PBEsol+DMFT gives ZrHf₂Ru (P4mm) a largest local d moment surviving at long times in the paramagnet of 0.067 μB, a maximum equal-time d-shell moment of 1.471 μB and an effective mass enhancement of 1.025.

PET-MAD-S 1.6 (machine-learned potential) predicts that Zr5Zn (P4/mmm) has a lowest optical phonon frequency at Γ (imaginary shown as negative) of 75.57 cm-1.